compound, symmetry, system, theory, remark, formation energy [eV]
In2Al4AsSb5, P1, "neutral Al-site vacancy (site 3 of 4), 24-atom supercell, referenced to the pure elements", DFT-LDA, doubtful: it includes the strain energy of another functional's geometry, 2.53
Sn3PtS8, R-3m, "neutral Pt on the S site (next to 3 Sn), 24-atom supercell, referenced to the pure elements", MACE-MPA-0+D3(BJ) (machine-learned potential), -, 1.60
FeCo14Ge, P4/mmm, "neutral Co-site vacancy (site 3 of 5), 32-atom supercell, referenced to the pure elements", PET-OMat-S (machine-learned potential), -, 1.78
Mg6Ir, Cmcm, "neutral Ir on the Mg site (next to 2 Ir and 7 Mg), Ir-rich limit, 42-atom supercell", PET-OMAD-S (machine-learned potential), -, 0.57
LiNb2O4, Pnnm, "neutral Li vacancy, 28-atom cell, from the pure elements", r2SCAN meta-GGA, doubtful: it includes the strain energy of another functional's geometry, 3.55
RuRh2, I4/mmm, "neutral Ru-site vacancy, Ru-rich limit, 27-atom supercell", DFT (PBEsol), -, 2.47
Zr2PdAu, P4/mmm, "neutral Au on the Pd site, 32-atom supercell, referenced to the pure elements", HSE06 hybrid DFT, doubtful: it includes the strain energy of another functional's geometry, 0.44
Ti2MnTe6, -, "neutral Te-site vacancy (next to 1 Mn and 2 Ti) in a sheet, 27-atom supercell, referenced to the pure elements", PET-OMat-S (machine-learned potential), -, 1.34
Ba2ZrSnO6, P4/mmm, "neutral Ba-site vacancy, 30-atom supercell, referenced to the pure elements", HSE06 hybrid DFT, doubtful: it includes the strain energy of another functional's geometry, 10.66
GaAl3As2Sb2, R3m, "neutral Sb on the As site (next to 4 Al), 32-atom supercell, referenced to the pure elements", DFT (PBEsol), -, 0.55
Ga5AlAs5Sb, Pm, "neutral Ga-site vacancy (site 4 of 5), 24-atom supercell, referenced to the pure elements", r2SCAN meta-GGA, doubtful, 2.53
NaBaIrH6, F-43m, "neutral Ba vacancy, 72-atom cell, from the pure elements", PET-OMat-S (machine-learned potential), -, 3.43
TaNbRu4Co2, P4/mmm, "neutral Ta-site vacancy, 32-atom supercell, referenced to the pure elements", MACE-MPA-0 (machine-learned potential), -, 3.81
HfPt4In, P2_1/m, "neutral interstitial Ar, 24-atom supercell, referenced to the pure elements", PET-OMAD-S (machine-learned potential), -, 5.24
Ba2Ir2SnSi, P4mm, "neutral Ir-site vacancy, 24-atom supercell, referenced to the pure elements", DFT (PBEsol), -, 1.06
Sc6AlSn, P4/mmm, "neutral Sn-site vacancy, 32-atom supercell, referenced to the pure elements", r2SCAN+SOC, doubtful: it includes the strain energy of another functional's geometry, 4.24
Ti2NAs, P6_3/mmc, "neutral As-site vacancy, 32-atom supercell, referenced to the pure elements", DFT (PBEsol), -, 2.52
Sc3Ni8Sn, Cm, "neutral Sc on the Ni site (site 2 of 4), 36-atom supercell, referenced to the pure elements", DFT-LDA, doubtful: it includes the strain energy of another functional's geometry, 0.72
Zr2PtGa3, P6_3/mmc, "neutral interstitial B, 36-atom supercell, referenced to the pure elements", HSE06 hybrid DFT, doubtful: it includes the strain energy of another functional's geometry, 1.72
silver iodide (AgI), P6_3mc, "neutral I-site vacancy (site 2 of 2), I-rich limit, 32-atom supercell", DFT (PBEsol), doubtful: it includes the strain energy of another functional's geometry, 2.80
AuGa5Te8, P-42m, "neutral Ga on the Te site (next to 1 Au and 2 Ga), 28-atom supercell, referenced to the pure elements", PET-OMat-S+D3(BJ) (machine-learned potential), -, 1.13
YGe2TaO8, I-4, "neutral interstitial Li, 24-atom supercell, referenced to the pure elements", r2SCAN meta-GGA, -, 0.26
Y2ScN3, Cmc21, "neutral Y vacancy, 36-atom cell, from the pure elements", DFT-LDA, doubtful: it includes the strain energy of another functional's geometry, 9.45
RbYIn2Cl6, R3, "neutral In-site vacancy (site 1 of 2), 30-atom supercell, referenced to the pure elements", r2SCAN meta-GGA, doubtful: it includes the strain energy of another functional's geometry, 1.42